polar o-Hf0.5Zr0.5O2 with 6.25% of the cations replaced by Er and 1.56% of the O sites left vacant as compensation, clamped to the polar phase's (111) plane at 0% biaxial strain, in its own lowest orientation, one quasi-random Hf15Zr15Er2O63 cell by r2SCAN+rVV10 => average effective coordination number of O 3.4, average bond distance of O to its bonded neighbors 2.140 Å
P21/c Hf0.5Zr0.5O2 co-doped with 3.12% Y on the cation sublattice and 1.56% F on the anion sublattice, stress-free, one quasi-random Zr16Hf15YO63F cell by r2SCAN+rVV10 => average effective coordination number of O 3.4, average bond distance of O to its bonded neighbors 2.137 Å, average effective coordination number of F 2.9, average bond distance of F to its bonded neighbors 2.193 Å
nonpolar orthorhombic Pbcn polymorph of HfO2 at cation fractions of 3.12% Ca and 6.25% Nb, stress-free, one quasi-random Hf29Nb2CaO64 cell by r2SCAN+rVV10 => average effective coordination number of O 2.9, average bond distance of O to its bonded neighbors 2.074 Å